At the r2SCAN-L level, AsP₅ in Cm (remark: doubtful: it includes the strain energy of another functional's geometry) shows a formation energy from the elements of 0.03 eV atom⁻¹. At the vdW-DF2 level, NbPt₂S₃Te₃ in Cm (remark: doubtful: it includes the strain energy of another functional's geometry) shows a formation energy from the elements of -0.28 eV atom⁻¹. At the r2SCAN level, Co₂Ni₃PtCu₈ in C2 (remark: doubtful: it includes the strain energy of another functional's geometry) shows a formation energy from the elements of 0.06 eV atom⁻¹. At the MACE-MPA-0 (machine-learned potential) level, Pb₈Sn₂Se₃S₃Te₄ in Amm2 shows a formation energy from the elements of -0.44 eV atom⁻¹.